First-principles data

According to r2SCAN+rVV10//rev-vdW-DF2, the reaction HCHO* → HCO* + H* on Ru(0001) precovered with 3.1 Me-amd per nm² (1.59 nm² cell, Me-amd: N,N'-dimethylacetamidinate) (remark: not checked against measurements; an adsorbed state may be short-lived) has a reaction energy for separately adsorbed reactants and products of -0.50 eV.